Computed values

Sr2Mg4AlSn3 in P-4m2 by r2SCAN meta-GGA -> λ_dip (reflectance) 660 nm, reflectance at the dip 42 %
Sr-Mg-In compound Sr₃Mg₂In₇ in R-3m, No. 166 by r2SCAN meta-GGA -> λ_dip (reflectance) 570 nm, reflectance at the dip 63 %
NbRhGe in P-6m2 by r2SCAN meta-GGA -> λ_dip (reflectance) 620 nm, reflectance at the dip 53 %
Sr-Pt-Ag-Bi compound Sr₂Pt₃AgBi₄ in P-4m2, No. 115 by r²SCAN+rVV10 -> λ_dip (reflectance) 530 nm, reflectance at the dip 39 %